When a (100)-oriented surface of Sr₃PuN₄ in Fmm2 is calculated with DFT (r2SCAN), the surface energy per unit area is 0.96 J m-2.
We ran DFT (r2SCAN) on the (310) surface of Y5AlTe4 in I4/m and found that its surface energy per unit area is 0.53 J m-2.